DFT results

In experiments on SrCrO4 (monoclinic, P21/c), the formation enthalpy is -1435 kJ/mol. Within DFT-LDA, SrCrO4 (space group I41/amd, No. 141) (remark: doubtful: it includes the strain energy of another functional's geometry) is found to have a formation energy of -2.86 eV/atom.